Computed values

With PBEsol, we obtain for fergusonite lutetium niobate (+1.6% uniaxial strain parallel to [100]) (remark: without LO-TO splitting) a highest optical phonon frequency at Γ of 791 cm⁻¹.
Calculations on Be2SnZn2Te5 (beryllium tin zinc telluride) (#44) with MACE-MPA-0 (machine-learned potential) yield a minimum optical phonon frequency ω_min at the Γ point (imaginary modes negative) of 16.22 cm⁻¹.
Calculations on BaSF6 (#5) with WC yield an effective mass of electrons of 2.42 m_0.
With r²SCAN, we obtain for intermetallic AlTaW4 (#65) (remark: without LO-TO splitting) a highest optical phonon frequency at Γ of 310 cm⁻¹.
With HSE06+D3, we obtain for Ca2In2Se5 (calcium indium selenide) (#164) a calculated density of 4.525 g/cc, a ⟨dNN⟩ of 2.664 Å, a lattice parameter a of 4.183 Å, a cell length c of 17.06 Å and an average of the 4 shortest interatomic distances from the In site of 2.621 Å.
Calculations on Sr2Ca4TeSeS4 (C2) with HSE06 (remark: doubtful: it includes the strain energy of another functional's geometry) yield a ΔH_mix relative to Sr2Ca4TeSe5 (C2) and Sr2Ca4TeS5 (C2) of 3.943 meV/atom.
With LDA, we obtain for BiTaO4 (Cm) (remark: doubtful: it includes the strain energy of another functional's geometry) a ΔEf of -2.46 eV per atom.
Calculations on GaAl4Sb2N3 (#5) with PBEsol yield a volume of 16.2 Å3/atom.
With LDA, we obtain for intermetallic MoPt3 (#221) (remark: doubtful; without LO-TO splitting) a highest optical phonon frequency at Γ of 171 cm⁻¹.
Calculations on intermetallic SrMgTiPt2 (#119) with vdW-DF2 yield a B0 of 69 GPa.
With r²SCAN, we obtain for LaCd (R-3m) a density of electronic states g(E) within roughly 0.4 eV on either side of the Fermi level of 1.062 states/eV per atom.
With r²SCAN, we obtain for CuMn2InS4 (I-42m) a volume of 21.2 Å3/atom.
Calculations on PbZnTe2 (lead zinc telluride) (#156) with rVV10 yield a minimum optical phonon frequency ω_min at the Γ point (imaginary modes negative) of 16.41 cm⁻¹.
Calculations on BaSr2Tl3S3Cl3 (Cm) (+1% biaxial strain in the (001) plane) with PBEsol yield a strain-induced change in total energy of 0.913 meV/atom and an average in-plane stress (tensile positive) of 0.470 GPa.
With LDA, we obtain for BeCd3Te4 (beryllium cadmium telluride) (#8) a theoretical E_gap of 1.08 eV.
Calculations on K3InNb2O8 (potassium indium niobium oxide) (#164) with SCAN+rVV10 yield a volume of 16.2 Å3/atom.
Calculations on CuAu3Sb8 (copper gold antimonide) (#12) with PBEsol yield a density of electronic states g(E) within roughly 0.4 eV on either side of the Fermi level of 0.417 states/eV per atom, a GH of 20.76 GPa, a Hill Young's modulus EH of 57.40 GPa, a largest normal-mode wavenumber at the simulation cell's Brillouin-zone center of 185.7 cm⁻¹, a ΔH_mix relative to CuSb2 (Pnnm) and AuSb2 (Pnnm) of -2.279 meV/atom and a VRH Poisson's ratio of 0.383.
Calculations on Au2GeS3 (Cc) with HSE06 yield a theoretical smallest valence-to-conduction band gap at the same k-point of 1.716 eV and a directionally averaged hole effective mass (harmonic mean) of 0.572 m_0.
Calculations on intermetallic TaRh2 (#63) with r²SCAN yield a volume of 15.1 Å3/atom.
Calculations on Nb5Ag (Cmmm) with PBEsol yield a volume of 17.4 Å3/atom.
With PBEsol, we obtain for In2GaAsBi2 (#119) (remark: without LO-TO splitting) a highest optical phonon frequency at Γ of 193 cm⁻¹.
Calculations on Ir4Ga3Ge (P4/mmm) with HSE06 yield a density of electronic states g(E) within roughly 0.2 eV on either side of the Fermi level of 0.394 states/eV per atom.
Calculations on ZnTeO4 (#13) (at a pressure of 4 GPa) with optB88-vdW yield a theoretical E_gap of 1.12 eV.
Calculations on CsRbHOCl (P1) with MACE-MPA-0 (machine-learned potential) (remark: without LO-TO splitting) yield a highest optical phonon frequency at Γ of 3687 cm⁻¹.